Computed values

* pristine Rh(111), Mg atom (bonded to 6 C, and to 3 Rh of the surface) of intact adsorbed MgCp2, coverage 1.01 × 10¹⁴ cm⁻²: PBEsol ΔSCF on r²SCAN+rVV10 geometries (remark: its lab check passed, but had no case like this; partly dissociated, with a bond stretched by over 18%; its calibration, in a metal, may not carry over; at best metastable, as a reacted form is lower) core-level Mg 2p3/2 binding energy (from the Fermi level, calibrated to one measured line) 49.77 eV